DFT results

formula & symmetry & case & method & remark & result \\
\hline
Hf2Ge & I4/mcm, #140 & -1.6% (110) biaxial strain & HISS+SOC & - & density of states within about 0.2 eV of the Fermi level 0.318 states/eV per atom \\
AgPS2 & P4mm, #99 & - & PBEsol & without LO-TO splitting & highest zone-center phonon 485 cm-1 \\
C22H12N2O2S & P-1, #2 & at 2 GPa & r2SCAN+D3(BJ) & doubtful & hole mass (harmonic mean over directions) 5.093 m_e \\
VNi3Se4 & P-42m & +2% biaxial strain in the (001) plane & HSEsol & - & volume 18.5 Å³/atom \\
CaYSe2 & R-3m & - & PBEsol & - & formation energy -1.94 eV/atom \\
Hf3Ti3CoSeS & P-6, #174 & - & PBEsol+DMFT & - & largest lasting moment of a d shell in the paramagnet 0.110 μB; largest instantaneous moment of a d shell 1.615 μB; mass enhancement of the quasiparticles 1.144 \\
CdZnTe2 & P-4m2, #115 & +2% [110] uniaxial strain & Stillinger-Weber (force field) & - & volume 31.2 Å³/atom \\
hexagonal tungsten trioxide & P6/mmm, #191 & +2% biaxial strain parallel to (11-20), zero out-of-plane strain & PET-OMat-S (machine-learned potential) & - & energy relative to the unstrained cell 17.62 meV/atom; mean in-plane stress, positive in tension 8.666 GPa \\